Computed values

Q: What does r2SCAN-D4//rev-vdW-DF2 give for the sublimation 1/2 Ga2(C7H10F6NO2)2(Me)4(s) → GaC9F6H16NO2(g) (C7H10F6NO2 has SMILES COCCNCC([O-])(C(F)(F)F)C(F)(F)F) (molecular crystal, space group P21/c, Z = 2 in the primitive cell, hypothetical structure based on the In analogue) (remark: the same calculation in rev-vdW-DF2 missed its lab check on differences between like compounds; the molecule's bonds changed as the crystal relaxed, so its structure may be wrong; the molecule's bonding changes as it leaves the crystal)?
A: The enthalpy of sublimation at 298 K is 100.4 kJ/mol.